Mg2SiS4 (Fd-3m, cubic) was studied in r2SCAN, where its calculated direct band gap equals 1.72 eV. Within r2SCAN+U, RbMnCl4 (Cm, monoclinic) is found to have a calculated direct band gap of 1.18 eV. Within r2SCAN+rVV10, lanthanum diiodide (LaI2) (P21/m, monoclinic) is found to have a calculated direct band gap of 0.44 eV. MnSc2CrO7 (C2/m, monoclinic) was studied in r2SCAN, where its calculated direct band gap equals 0.30 eV. barium metatantalate (BaTa2O6) (P63/mcm, hexagonal) was studied in HSE06, where its calculated direct band gap equals 6.09 eV. Experiment gives BaTa2O6 (tetragonal, P4/mbm) a band gap of 3.8 eV. Within HSE06, Ag2PbSiSe4 (I222, orthorhombic) is found to have a calculated direct band gap of 1.12 eV. LiTl2VCl6 (P-3m1) was studied in r2SCAN+U+rVV10, where its calculated direct band gap equals 1.61 eV. Within HSE06, Cs2ZrSb2 (Ibam, orthorhombic) is found to have a calculated direct band gap of 0.86 eV. AgTaS2 (P63/mmc, hexagonal) was studied in HSE06, where its calculated direct band gap equals 0.73 eV, its calculated density equals 8.37 g cm⁻³ and its energy above the convex hull of competing phases equals 99 meV/atom. CaAgUCl6 (P-6, hexagonal) was studied in r2SCAN+rVV10, where its calculated direct band gap equals 1.45 eV. sodium hexafluorophosphate (NaPF6) (R-3, rhombohedral) was studied in HSE06, where its calculated direct band gap equals 10.21 eV. Within HSEsol, Zn2PI (I-42d, tetragonal) is found to have a calculated direct band gap of 2.77 eV, a calculated energy gap including spin-orbit interaction of 2.61 eV, a calculated density of 4.76 g cm⁻³ and an energy above the convex hull of competing phases of -4 meV/atom.